Simulation summary

## non-crystalline In–Ga–Zn oxide with [In]:[Ga]:[Zn] = 1:1:2, O atom (neighbours Ga at 1.94 Å (which has 4 O), In at 2.10 Å (5 O), In at 2.16 Å (6 O); 1.68 Å from the defect) at an O vacancy (charge +2; the missing O was bonded to 4 In; nearest metals In at 2.3 Å, In at 2.4 Å, In at 2.4 Å, Zn at 2.8 Å and In at 3.3 Å), 1 eV line broadening, absolute energy scale set by the measured peak of ZnO
LAK with a full core hole on r2SCAN geometries results
remark: not checked against measurements; a learned potential made the glass; includes a lasting rearrangement of the glass
O K-edge absorption cross section at the 1st of 4 peaks: 0.89 Mb
cross section at the 2nd of 4 maxima in the O K-edge NEXAFS: 0.77 Mb
O K-edge absorption cross section at the 3rd of 4 peaks: 0.50 Mb
absolute height of the 4th of 4 oxygen K-edge XAS peaks: 0.42 Mb

## 8-formula-unit PbTiO₃ perovskite supercell with 6 Zr substituted for Ti, one quasirandom cell, stress-free, Cc space group, pseudocubic axes ordered a ≤ b ≤ c, monodomain, 0 K, strain fixed
DFT-LDA results
remark: not checked against measurements; the cell is polar, so this may be a frozen ferroelectric's response
ΔD/(ε_0 ΔE) along b between E = ±1 MV/cm: 102
induced polarization along b at 1 MV/cm (stiffer sense): 7.18 μC cm⁻²
stored energy density ∫E dP from 0 to 1 MV/cm along b, on the stiffer side of the P–E curve: 3.43 J/cm³
P(1 MV/cm) − P(0) along the softer sense of b: 10.68 μC cm⁻²
charged energy density for a b-axis field of 1 MV/cm with the dielectrically softer polarity: 5.83 J/cm³

## In₃AlAs₄ (P4̄3m, No. 215), Bi-on-Al substitution, ordered phase of the alloy, optimal growth conditions for incorporation, chemical potentials of 0 eV (Bi) and -1.13 eV (Al) relative to their elemental references
r2SCAN+rVV10 with HSE06 band edges results
remark: not checked against measurements
defect formation energy at the valence band maximum (q = +2): 0.38 eV
defect formation energy at the valence band maximum (q = +1): 0.54 eV
defect formation energy at the valence band maximum (q = 0): 1.19 eV
defect formation energy at the valence band maximum (q = -1): 3.12 eV
formation energy for E_F in the middle of the band gap: 1.06 eV

## bilayer of GaSe-type GaInS2 (S-In-Ga-S from the bottom) on HfSe2 in AbC AbbA stacking, registry given bottom first, anions in caps, strained to a shared lattice constant a
HSE06 on r2SCAN+rVV10 geometries results
remark: not checked against measurements
calculated electronic band gap: 1.20 eV

## interstitial O in amorphous Ga-Zn oxide (Ga:Zn = 1:2), mean over sites
r2SCAN meta-GGA results
remark: a learned potential made the glass; not checked against measurements, and a related check on crystals missed; the RPA puts such levels lower in energy
(-2/0) CTL below the CBM: 1.11 eV

## α-cristobalite SiO2(101) with 4.9 single silanols per nm², band of the antisymmetric Hf-N stretch of N bonded to two C and Hf (mixed with the rock of CH3 bonded to N; symmetric N-C stretch of CH3 bonded to N; one mode per cell) at the reacting site after the step Mg-O-H* + Hf(NMe2)4 → Mg-O-Hf(NMe2)3* + HNMe2 (earlier: MgCp2 binds at O-H and loses Cp as CpH, then H2O replaces the grafted group's Cp with OH, releasing CpH), 1.6 nm² cell
rev-vdW-DF2 results
remark: not checked against measurements; the product may have lower forms
integrated IR absorption intensity per cell, polarised along the surface normal: 3.0 km/mol

## m-HfO₂, Mg-on-Hf substitution next to a Ti-on-Hf substitution, charge -1, spin 1/2, about C1 symmetry, nucleus: O with 3 Hf at 2.05 to 2.19 Å, 2.61 Å from the atom with the most spin
DD-PBE0 on HSE06 geometries results
remark: this charge is never the stable one; the sign means little, as η is near 1
¹⁷O nuclear quadrupole coupling e²Qq/h: 1.54 MHz

## cubic In₂O₃, Rh-on-In substitution, In site with 6 O ligands, mean bond length 2.18 Å, net spin moment 2 μB when the charge is +2 and 1 μB when it is +1
HISS results
remark: the host also self-traps holes; such values missed their lab check
E_opt (vertical), hole photoionization to the valence band from charge +2: 1.60 eV